Calculated properties

amorphous InGaZnO4 of low density (4.75 g/cm³), nearest metal to an H on metal at an O vacancy holding one H (charge -1; with two electrons trapped on metals)
functional: LAK ΔSCF on r2SCAN geometries
remark: not checked against measurements; a learned potential made the glass; without the cell's charged background, about 0.2 eV higher per unit of positive charge; some sites may ionize in a larger cell; some sites aren't minima in HSE06; most sites are probably less stable than at charge +1
In 3d core-level shift (CLS) averaged over 4 In sites and referenced to the mean In binding energy in the defect-free film: 0.09 eV
minimum In 3d core-level shift (CLS) across 4 In sites, referenced to the mean In binding energy in the defect-free film: -0.40 eV
highest indium 3d binding-energy shift among the 4 sites occupied by indium, with that element's mean in the defect-free film taken as zero: 0.36 eV

amorphous multicomponent oxide with In, Ga and Zn cations in a mole ratio of 2:2:1, In atom (neighbours O at 2.07, 2.08, 2.19, 2.29, 2.31 and 2.34 Å; nearest metal Ga at 3.20 Å), quenched sample no. 1, free of defects
functional: HSE06 ΔSCF on r2SCAN geometries
remark: not checked against measurements; a learned potential made the glass
In 3d XPS binding energy shift vs. the mean over In atoms in the defect-free film: 0.15 eV

amorphous In-Ga-Zn oxide (In:Ga:Zn = 5:1:3), In atom (with a share of the trapped electrons; neighbours O at 2.10, 2.21, 2.27, 2.30 and 2.36 Å; nearest metal In at 2.75 Å; 2.64 Å from the defect) at interstitial H (charge -1; as a hydroxyl; nearest metals Zn at 2.6 Å, In at 2.6 Å, Zn at 3.0 Å, In at 3.0 Å and In at 3.2 Å)
functional: HSE06 ΔSCF on r2SCAN geometries
remark: not checked against measurements; a learned potential made the glass; it may ionize in a larger cell; metals trap two of the electrons, and in HSE06 such forms are almost never as stable as charge +1; includes a lasting rearrangement of the glass; without the cell's charged background, about 0.2 eV higher per unit of positive charge
In 3d XPS binding energy shift vs. the mean over In atoms in the defect-free film: -0.60 eV

amorphous multicomponent oxide with In, Ga and Zn cations in a mole ratio of 5:1:6, In atom (neighbours O at 2.05, 2.12, 2.17, 2.17 and 2.20 Å; nearest metal Zn at 2.96 Å; 2.46 Å from the defect) at an O vacancy (charge +2; the missing O was bonded to 3 In; nearest metals In at 2.3 Å, In at 2.5 Å, In at 3.0 Å, In at 3.2 Å and In at 3.3 Å)
functional: r2SCAN ΔSCF
remark: not checked against measurements; a learned potential made the glass; includes a lasting rearrangement of the glass; without the cell's charged background, about 0.2 eV higher per unit of positive charge
In 3d XPS binding energy shift vs. the mean over In atoms in the defect-free film: 0.31 eV

bixbyite diindium trioxide, N–Zr complex (N_O–Zr_In), charge 0, on the In site with 6 O at 2.13 to 2.23 Å, atom: In with 1 N at 2.13 Å and 5 O at 2.16 to 2.26 Å, 2.1 Å from the defect
functional: PBEsol ΔSCF on r2SCAN geometries
remark: such values missed their lab check, which had only other elements
indium 3d core-electron binding energy minus its value at the same site in the defect-free lattice: -0.25 eV
In 3d binding energy minus its site-averaged value in the defect-free lattice: -0.24 eV

amorphous In-Ga-Zn oxide (In:Ga:Zn = 2:3:1), In atom (with a share of the trapped electrons; neighbours O at 2.16, 2.17, 2.23 and 2.27 Å; nearest metal Ga at 2.75 Å; 1.75 Å from the defect) at an O vacancy (charge 0; the missing O was bonded to 2 In, 1 Ga and 1 Zn; nearest metals Ga at 1.6 Å, In at 1.7 Å, Zn at 2.1 Å, In at 2.5 Å and In at 3.5 Å)
functional: HSE06 ΔSCF on r2SCAN geometries
remark: not checked against measurements; a learned potential made the glass
In 3d XPS binding energy shift vs. the mean over In atoms in the defect-free film: -0.19 eV

amorphous In-Ga-Zn oxide (In:Ga:Zn = 1:1:2), In atom (with a share of the trapped electrons; neighbours O at 2.10, 2.21, 2.22 and 2.64 Å; nearest metal Zn at 2.60 Å; 1.75 Å from the defect) at an O vacancy holding one H (charge -1; as H on metal; the missing O was bonded to 2 Ga and 1 Zn; nearest metals In at 1.8 Å, Zn at 2.1 Å, Ga at 2.7 Å, In at 3.0 Å and Ga at 3.1 Å)
functional: r2SCAN ΔSCF
remark: not checked against measurements; a learned potential made the glass; it may ionize in a larger cell; metals trap two of the electrons, and in HSE06 such forms are almost never as stable as charge +1; without the cell's charged background, about 0.2 eV higher per unit of positive charge
In 3d XPS binding energy shift vs. the mean over In atoms in the defect-free film: -0.61 eV

amorphous multicomponent oxide with In, Ga and Zn cations in a mole ratio of 2:1:1, In atom (with a share of the trapped electrons; neighbours O at 2.17 and 2.23 Å; nearest metal Ga at 3.01 Å; 3.64 Å from the defect) at an O vacancy holding one H (charge -1; as H on metal; the missing O was bonded to 1 In and 2 Ga; nearest metals Ga at 1.8 Å, In at 2.1 Å, Ga at 2.7 Å, In at 3.2 Å and Zn at 3.3 Å)
functional: r2SCAN ΔSCF
remark: not checked against measurements; a learned potential made the glass; it may ionize in a larger cell; metals trap two of the electrons, and in HSE06 such forms are almost never as stable as charge +1; includes a lasting rearrangement of the glass; without the cell's charged background, about 0.2 eV higher per unit of positive charge
In 3d XPS binding energy shift vs. the mean over In atoms in the defect-free film: -0.81 eV

amorphous In-Zn oxide (In:Zn = 1:1), In atom (neighbours O at 2.05, 2.13, 2.14, 2.25, 2.36 and 2.41 Å; nearest metal Zn at 2.92 Å), defect-free, quenched sample 1
functional: HSE06 ΔSCF on r2SCAN geometries
remark: not checked against measurements; a learned potential made the glass
In 3d XPS binding energy shift vs. the mean over In atoms in the defect-free film: -0.18 eV

amorphous multicomponent oxide with In, Ga and Zn cations in a mole ratio of 4:1:1, nearest metal to an H on metal at interstitial H (charge -1)
functional: LAK ΔSCF on r2SCAN geometries
remark: not checked against measurements; a learned potential made the glass; without the cell's charged background, about 0.2 eV higher per unit of positive charge; some sites aren't minima in HSE06; some sites include a lasting rearrangement of the glass; most sites probably have a lower form
In 3d core-level shift (CLS) averaged over 11 In sites and referenced to the mean In binding energy in the defect-free film: -0.10 eV
minimum In 3d core-level shift (CLS) across 11 In sites, referenced to the mean In binding energy in the defect-free film: -0.42 eV
highest indium 3d binding-energy shift among the 11 sites occupied by indium, with that element's mean in the defect-free film taken as zero: 0.19 eV
In 3d XPS binding energy shift from the indium average of the defect-free film, mean of the 5 sites coordinated to 4 O and 1 H: -0.08 eV
In 3d XPS binding energy shift from the indium average of the defect-free film, mean of the 6 sites coordinated to 5 O and 1 H: -0.12 eV

amorphous In-Ga-Zn oxide (In:Ga:Zn = 1:3:2), In atom (with a share of the trapped electrons; neighbours O at 2.12, 2.18, 2.38 and 2.42 Å; nearest metal Ga at 2.64 Å; 2.2 Å from the defect) at an O vacancy holding one H (charge -1; as H on metal; the missing O was bonded to 1 In and 3 Ga; nearest metals Ga at 1.8 Å, Ga at 2.2 Å, In at 2.2 Å, Ga at 2.4 Å and Ga at 3.0 Å)
functional: LAK ΔSCF on r2SCAN geometries
remark: not checked against measurements; a learned potential made the glass; metals trap two of the electrons, and in HSE06 such forms are almost never as stable as charge +1; includes a lasting rearrangement of the glass; without the cell's charged background, about 0.2 eV higher per unit of positive charge
In 3d XPS binding energy shift vs. the mean over In atoms in the defect-free film: -0.28 eV

amorphous multicomponent oxide with In, Ga and Zn cations in a mole ratio of 3:1:2, In atom (neighbours O at 2.07, 2.08, 2.16, 2.41 and 2.61 Å; H at 1.92 Å; nearest metal Zn at 3.24 Å; 1.92 Å from the defect) at an O vacancy holding one H (charge +1; as H on metal; the missing O was bonded to 3 In; nearest metals In at 2.0 Å, In at 2.0 Å, In at 2.2 Å, Ga at 3.5 Å and Zn at 3.7 Å)
functional: HSE06 ΔSCF on r2SCAN geometries
remark: not checked against measurements; a learned potential made the glass; without the cell's charged background, about 0.2 eV higher per unit of positive charge
In 3d XPS binding energy shift vs. the mean over In atoms in the defect-free film: 0.35 eV